- CaTh2Ge2 [P4/mbm, tetragonal]: the learned potential PET-MAD, at its own relaxed structure and not DFT's volume in a learned potential, at its own relaxed structure 27.17 Å³ per atom, formation energy in a learned potential, at its own relaxed structures -0.714 eV per atom, energy above rivals in a learned potential, at its own relaxed structures 92 meV per atom
- Ba12Sr5CuU6O36 [P-1, triclinic]: the learned potential PET-OMATPES, at its own relaxed structure and not DFT's volume in a learned potential, at its own relaxed structure 17.03 Å³ per atom, formation energy in a learned potential, at its own relaxed structures -3.275 eV per atom, energy above rivals in a learned potential, at its own relaxed structures 20 meV per atom
- Ac5Th3Ge6 [R3, rhombohedral]: the learned potential PET-MAD, at its own relaxed structure and not DFT's volume in a learned potential, at its own relaxed structure 29.57 Å³ per atom, formation energy in a learned potential, at its own relaxed structures -0.829 eV per atom, energy above rivals in a learned potential, at its own relaxed structures 4 meV per atom